## monoclinic HfO2 [P21/c], La on Hf's site next to W on Hf's site, charge -1, spin 1, about C1 symmetry, nucleus: Hf with 7 O at 1.98 to 2.35 Å, 3.46 Å from the atom with the most spin
DD-PBE0 on HSE06 geometries results
remark: hardly checked against measurements for such a metal; the isotropic part lacks core polarization
isotropic ¹⁷⁷Hf hyperfine coupling a: 5.18 MHz
axial ¹⁷⁷Hf hyperfine coupling b (A∥ = a + 2b): 0.44 MHz

## ordered Hf₀.₅Zr₀.₅O₂ [Pc], hydrogen–lanthanum defect pair (Hᵢ–La_Zr), polar orthorhombic phase, Hf and Zr in alternate (001) planes, charge -1, spin 1/2, about C1 symmetry, nucleus: Hf with 7 O at 2.06 to 2.23 Å, 3.37 Å from the atom with the most spin
r2SCAN on HSE06 geometries results
remark: hardly checked against measurements for such a metal; this charge is never the stable one; the isotropic part lacks core polarization
isotropic ¹⁷⁷Hf hyperfine coupling a: 18.5 MHz
axial ¹⁷⁷Hf hyperfine coupling b (A∥ = a + 2b): -0.84 MHz